Calculated properties

With PBE+D3(BJ), we obtain for Cl substituting for S in Hf2SSeTe2 (space group P3m1) (1 in 4) a density of states within about 0.4 eV of the Fermi level of 0.454 states/eV per atom.
With PBEsol, we obtain for a Cd atom occupying an Ag lattice site (CdAg) in rhombohedral AgNO3 (silver(I) nitrate) (space group R3c, no. 161) (dopant: Cd, 12.5%) a lattice constant a of 5.016 Å, a lattice constant c of 17.43 Å, a mean distance from the doped site to its 6 nearest neighbours of 2.314 Å and a change in volume per atom of -0.352 %.
With PBE0@PBE, we obtain for the (110) surface of zinc-blende SiGe (space group F-43m) (7.8 Å film, hydrogen-capped) an ionization potential of 5.22 eV.
Calculations on a neutral Si-on-Sn antisite (site 2 of 2) in Sn4Ge2HfSiO16 (space group Fmmm) (24-atom cell) with PBEsol yield a calculated widest gap near the Fermi level of 0.594 eV and a calculated gap between filled and empty levels of 0.594 eV.